Calculated properties

rhombohedral PtTe (R-3m, no. 166), tin dissolved at low concentration; r2SCAN+rVV10 (remark: it replaces Te); heat of solution at saturation 0.98 eV; change of volume 0.0 Å³ per solute atom
orthorhombic MnCoGe, tin dissolved at low concentration; r2SCAN meta-GGA (remark: it replaces Ge); heat of solution at saturation 1.19 eV; change of volume 8.0 Å³ per solute atom
orthorhombic TiCoAs (Pnma, no. 62), copper dissolved at low concentration; r2SCAN meta-GGA (remark: it replaces Co); heat of solution at saturation 0.70 eV; change of volume 3.0 Å³ per solute atom
trigonal PdTe2 (P-3m1, no. 164), tin dissolved at low concentration; r2SCAN+rVV10 (remark: it replaces Te); heat of solution at saturation 0.29 eV; change of volume -3.0 Å³ per solute atom
tetragonal Ta2Si (I4/mcm, no. 140), antimony dissolved at low concentration; r2SCAN meta-GGA (remark: it replaces Si); heat of solution at saturation 1.89 eV; change of volume 9.8 Å³ per solute atom
monoclinic ordered TiGe0.5Si0.5 (P2_1/m, no. 11), arsenic dissolved at low concentration; r2SCAN meta-GGA (remark: it replaces Ge); heat of solution at saturation 0.64 eV; change of volume 0.1 Å³ per solute atom
triclinic ordered TiGe0.25Si1.75 (P-1, no. 2), gallium dissolved at low concentration; r2SCAN meta-GGA (remark: it replaces Ge); heat of solution at saturation -0.33 eV; change of volume -0.3 Å³ per solute atom
cubic Ti8CN7 (Fm-3m, no. 225), dilute oxygen-on-nitrogen substitution; r2SCAN meta-GGA; heat of solution at saturation -0.07 eV; change of volume 0.9 Å³ per solute atom
hexagonal BaIr2Al9 (P6/mmm, no. 191), manganese dissolved at low concentration; r2SCAN meta-GGA (remark: it replaces Ir); heat of solution at saturation 0.36 eV; change of volume -5.3 Å³ per solute atom; solute moment 1.5 μB
Mg2Pt (I4/mcm), dilute Cu solute; r2SCAN meta-GGA (remark: it replaces Pt); heat of solution at saturation 0.34 eV; change of volume -3.9 Å³ per solute atom
cubic AlTi7N8 (Fm-3m, no. 225), copper dissolved at low concentration; r2SCAN meta-GGA (remark: it replaces Al); heat of solution at saturation 0.59 eV; change of volume 2.5 Å³ per solute atom
SrMg4Sn2 (P42/mnm), dilute Al solute; r2SCAN meta-GGA (remark: it replaces Sn); heat of solution at saturation 0.33 eV; change of volume -4.0 Å³ per solute atom
cubic Sc2Co21B6 (Fm-3m, no. 225), silicon dissolved at low concentration; r2SCAN meta-GGA (remark: it replaces Sc); heat of solution at saturation -0.12 eV; change of volume -8.5 Å³ per solute atom
delta-WN, copper dissolved at low concentration; r2SCAN meta-GGA (remark: it replaces W); heat of solution at saturation -0.96 eV; change of volume -1.4 Å³ per solute atom
CaGaN (P4/nmm), dilute Sb solute; r2SCAN meta-GGA (remark: it replaces Ga); heat of solution at saturation 1.89 eV; change of volume 5.4 Å³ per solute atom
orthorhombic HfCrP (Pnma, no. 62), manganese dissolved at low concentration; r2SCAN meta-GGA (remark: it replaces Cr); heat of solution at saturation 0.20 eV; change of volume -0.7 Å³ per solute atom; solute moment 2.9 μB
FeB-type TiSi, magnesium dissolved at low concentration; r2SCAN meta-GGA (remark: it replaces Ti); heat of solution at saturation 1.16 eV; change of volume 4.8 Å³ per solute atom
hexagonal Mn3Ge (P63/mmc), dilute Cu solute; r2SCAN meta-GGA (remark: it replaces Ge); heat of solution at saturation 0.41 eV; change of volume 3.7 Å³ per solute atom
TaW7 (Im-3m), dilute Si solute; r2SCAN meta-GGA (remark: it replaces W); heat of solution at saturation 1.60 eV; change of volume -2.9 Å³ per solute atom
L10 NiCu (P4/mmm, no. 123), niobium dissolved at low concentration; r2SCAN meta-GGA (remark: it replaces Cu); heat of solution at saturation -0.19 eV; change of volume 6.1 Å³ per solute atom
AlB2 (P6/mmm), dilute Mg solute on Al's site; r2SCAN meta-GGA; heat of solution at saturation -0.11 eV; change of volume 1.5 Å³ per solute atom
hexagonal TaRu3 (P-6m2, no. 187), silicon dissolved at low concentration; r2SCAN meta-GGA (remark: it replaces Ta); heat of solution at saturation -0.49 eV; change of volume -5.5 Å³ per solute atom
D022 TiAl3, arsenic dissolved at low concentration; r2SCAN meta-GGA (remark: it replaces Al); heat of solution at saturation 0.64 eV; change of volume -0.8 Å³ per solute atom
tetragonal Hf2PdSb3 (P-4m2, no. 115), tungsten dissolved at low concentration; r2SCAN meta-GGA (remark: it replaces Hf); heat of solution at saturation 1.49 eV; change of volume -9.2 Å³ per solute atom